## Ga3Nb4Ta(101) surface (#140), 11.3 Å film
DFT-HSE06 results
computed bandgap energy: 0.00 eV